Computed values

With transition-state theory on optB88-vdW//r²SCAN+rVV10 (no better than guessing on published processes), we obtain for the initial uptake of pentakis(dimethylamido)tantalum after the inhibitor acetylacetone (enol) (100 Pa; a full layer wherever it stays) on uncovered Cu(111) compared with a SiOCH surrogate, methylated amorphous SiO2 carrying 2.8 Si-bound CH3 and 1.4 OH per nm² (10 Pa precursor partial pressure) (remark: r2SCAN+rVV10 missed its lab check on sticking probabilities; first steps on ideal surfaces, not a film's selectivity; one patch of a glass that a learned potential made; the slab may have a lower form; this approach missed its lab check on selectivity; uptake on Cu(111) may be too high) a log10 of the uptake rate ratio of Cu(111) to SiOCH at 150 °C of 0.0, a log10 of the uptake rate ratio of Cu(111) to SiOCH at 250 °C of -0.1 and a log10 of the uptake rate ratio of Cu(111) to SiOCH at 350 °C of -0.5.